Computed values

S substituting for Ni at the coincidence interface of Si-terminated NiSi2(111) with O-terminated α-quartz SiO2(0001), one solute atom per 0.88 nm², matched at 7:4 surface cells, rotated by 19.1°, SiO2 strained by 2.4% and 2.4% by r²SCAN (remark: not checked against measurements; an idealized interface, with no sites tried inside the SiO2; the partner has distorted; may depend strongly on the coverage; the conductor would break within itself first; the bare oxygen-rich face may have a lower form) -> E_seg^FS, substitutional solute from bulk NiSi₂ to the NiSi₂ fracture surface (negative = bound) -5.53 eV